{"compound": "AsBaFMg", "space_group": "P4/nmm, #129", "system": "C at the As position", "method": "DD-RSH-CAM", "trap level Et − Ev (0/+) [eV]": 0.53, "trap depth Ec − Et (0/+) [eV]": 2.10, "trap level Et − Ev (-/0) [eV]": 1.59, "trap depth Ec − Et (-/0) [eV]": 1.05}
{"compound": "BaF₂O₇Si₂Y₂", "space_group": "P1̄, #2", "system": "O monovacancy, lattice site 2i, frac. coords [0.29, 0.55, 0.64]", "method": "r2SCAN with HSE06 band edges", "remark": "further charges may be stable", "trap level Et − Ev (0/2+) [eV]": 3.50, "trap depth Ec − Et (0/2+) [eV]": 3.42, "trap level Et − Ev (-/0) [eV]": 6.13, "trap depth Ec − Et (-/0) [eV]": 0.80}
{"compound": "Ca₂GeMg₂Si", "space_group": "P4mm, #99", "system": "B at the Si position", "method": "r2SCAN with HSE06 band edges", "trap level Et − Ev (-/0) [eV]": 0.01, "trap depth Ec − Et (-/0) [eV]": 0.48}
{"compound": "GeTe₆Ti", "space_group": "C2/m, #12", "system": "Br at the Te position, lattice site 4i, frac. coords [0.35, 0, 0.98]", "method": "r2SCAN+rVV10 with HSE06 band edges", "remark": "further charges may be stable", "trap level Et − Ev (-/+) [eV]": 0.54, "trap depth Ec − Et (-/+) [eV]": 0.02}